Simulation summary

magnesium nickel boride Mg2Ni6B [Fm-3m]; r2SCAN+rVV10; calculated density 6.85 g/cc; energy relative to competing phases 9 meV atom⁻¹; E_coh per atom 4.59 eV/atom; N(E_F) 0.77 per eV per atom
CaPtCuZn4 [Cmmm]; r2SCAN; calculated density 8.11 g/cc; energy relative to competing phases 23 meV atom⁻¹; E_coh per atom 2.93 eV/atom; N(E_F) 0.28 per eV per atom
berndtite (tin disulfide) [P-3m1]; r2SCAN+rVV10; calculated density 4.38 g/cc; energy relative to competing phases -83 meV atom⁻¹; E_coh per atom 3.70 eV/atom [lab value: density 4.5 g/cm³ (288 to 298 K), cohesive energy 3.49 eV per atom (heats of formation)]
La2FeN3 [Immm]; r2SCAN+rVV10; calculated density 7.03 g/cc; energy relative to competing phases -19 meV atom⁻¹; E_coh per atom 5.88 eV/atom
K2ZnF4 [I4/mmm]; r2SCAN+rVV10; calculated density 3.47 g/cc; energy relative to competing phases -3 meV atom⁻¹; E_coh per atom 3.92 eV/atom
Rb2SbBr5 [Pnma]; r2SCAN+rVV10; calculated density 4.01 g/cc; energy relative to competing phases 13 meV atom⁻¹; E_coh per atom 2.85 eV/atom
zirconium tin oxide ZrSnO4 [P2/c]; r2SCAN; calculated density 6.21 g/cc; energy relative to competing phases 40 meV atom⁻¹
lanthanum tungsten oxide La5W2O12 [C2/m]; r2SCAN; calculated density 7.14 g/cc; energy relative to competing phases 19 meV atom⁻¹; E_coh per atom 6.95 eV/atom
magnesium zinc titanium oxide MgZnTi2O6 [R3]; r2SCAN; calculated density 4.55 g/cc; energy relative to competing phases 4 meV atom⁻¹; E_coh per atom 5.91 eV/atom
Ba12V4O19 [C2/m]; r2SCAN; calculated density 5.71 g/cc; energy relative to competing phases 16 meV atom⁻¹; E_coh per atom 5.65 eV/atom; N(E_F) 0.28 per eV per atom
HoGeSi [Cmcm]; LDA; calculated density 7.70 g/cc; energy relative to competing phases 40 meV atom⁻¹; N(E_F) 0.40 per eV per atom
AgIn2AsS2 [I-4m2]; r2SCAN; calculated density 5.09 g/cc; energy relative to competing phases 33 meV atom⁻¹; E_coh per atom 3.23 eV/atom
Y2OS2 [P2_1/c]; r2SCAN; calculated density 4.43 g/cc; energy relative to competing phases 11 meV atom⁻¹; E_coh per atom 6.35 eV/atom
coloradoite (mercury telluride); HSE06+D3; calculated density 8.14 g/cc [lab value: density 8.07 g/cm³ (coloradoite, natural mineral, specific gravity)]
Hf2Se3 [Cc]; r2SCAN+rVV10; calculated density 8.88 g/cc; energy relative to competing phases 15 meV atom⁻¹; E_coh per atom 5.76 eV/atom; N(E_F) 0.42 per eV per atom
lanthanum iridium silicide LaIr2Si2 [P4/nmm]; r2SCAN; calculated density 10.93 g/cc; energy relative to competing phases 22 meV atom⁻¹; E_coh per atom 6.61 eV/atom; N(E_F) 0.54 per eV per atom
CuIn3P2Te2 [P-4m2]; r2SCAN+rVV10; calculated density 5.46 g/cc; energy relative to competing phases 12 meV atom⁻¹; E_coh per atom 3.35 eV/atom
Pb2MgTeO6 [Fm-3m]; r2SCAN+rVV10; calculated density 8.75 g/cc; energy relative to competing phases -14 meV atom⁻¹; E_coh per atom 4.44 eV/atom
lanthanum yttrium oxide LaY7O12 [C2/c]; r2SCAN+rVV10; calculated density 5.20 g/cc; energy relative to competing phases 15 meV atom⁻¹; E_coh per atom 7.32 eV/atom
B2 DyMg; r2SCAN; calculated density 5.70 g/cc; energy relative to competing phases -14 meV atom⁻¹; N(E_F) 1.27 per eV per atom
Na3LiWO5 [P-1]; r2SCAN; calculated density 4.98 g/cc; energy relative to competing phases -2 meV atom⁻¹; E_coh per atom 4.93 eV/atom
gadolinium iron silicide GdFe5Si3 [P4/mmm]; r2SCAN+rVV10; calculated density 7.05 g/cc; energy relative to competing phases 34 meV atom⁻¹; E_coh per atom 5.20 eV/atom; N(E_F) 0.60 per eV per atom
sillimanite (Al2SiO5); r2SCAN; calculated density 3.24 g/cc; energy relative to competing phases -1 meV atom⁻¹; E_coh per atom 6.46 eV/atom [lab value: density 3.247 g/cm³ (sillimanite, theoretical density)]
magnesium zinc oxide MgZnO2 [P3m1]; r2SCAN+rVV10; calculated density 4.31 g/cc; energy relative to competing phases 65 meV atom⁻¹; E_coh per atom 4.58 eV/atom